DFT results

crystal; space group; functional; remark; theoretical band gap [eV]
tetragonal YBi₂O₄I; P4/mmm; HSE; -; 2.18
orthorhombic Pb₂Sc₂O₅; Pbam; HSE; -; 2.55
cubic K₈Li₆Be₆GeF₃₀; Pm-3; HSE; -; 8.50
Cs2TlYCl6; Fm-3m; HSE; -; 5.01
tetragonal CsNaO; P4/nmm; HSE; -; 2.57
Cs2Nb3ReO12; R3m; DD-r2SCANH with spin-orbit coupling; -; 3.85
RaSrMg2S4; Cm; HSE; -; 3.59
rhombohedral AuPH₂; R32; r2SCAN+rVV10; -; 1.89
rhombohedral LuCuTe₂; R3m; HSE; -; 0.99
monoclinic Th₂RhAu; P2₁/m; r²SCAN; -; 0.00
orthorhombic praseodymium gallate; Pnma; HSE; 4f levels left out; 5.49
cubic titanium monophosphide; Fm-3m; GGA-PBEsol; -; 0.00
cubic tungsten monoxide; Pm-3m; r²SCAN; -; 0.00
Sr6Si2NH; I4/m; HSE; -; 0.97
tetragonal Li₄ScAl; P4/nmm; r²SCAN; -; 0.00
trigonal Sc₂UO₆; P-31m; DD-r2SCANH with spin-orbit coupling; -; 3.44
TlVOF4; C2; r2SCAN+rVV10; -; 2.45
tetragonal K₂CaH₄; I4/mmm; DD-r2SCANH; -; 6.37
TaI2Cl2; Immm; HSE; -; 2.00
Li2AuSb; R3m; HSE; -; 0.00
monoclinic Zn₆Ge₃Se₅S₇; Cm; HSE; -; 3.11
monoclinic K₂YScO₄; C2/m; r2SCANh; -; 5.15
monoclinic NiCr₂Se₂S₂; C2/m; HSE; -; 1.50
rhombohedral SbCN₃; R-3c; HSE; -; 2.16
trigonal Tl₂SrF₄; P-3m1; r²SCAN; -; 4.00
tetragonal ScCuSi; P4/nmm; r²SCAN; -; 0.00
monoclinic LuWSe₂Br₃; C2; HSE; -; 1.86
tetragonal cadmium germanium nitride; I-42d; r²SCAN; -; 1.15
rhombohedral NiCuAl₂Si₂; R3m; r²SCAN; -; 0.00
orthorhombic NaTi₂Ni₃Sb₃; Imm2; HSE; -; 0.65
orthorhombic ScAl₂B₄; Immm; GGA-PBEsol; -; 0.00
hexagonal NaBeAs; P6₃/mmc; GW (G₀W₀@r2SCAN); -; 2.46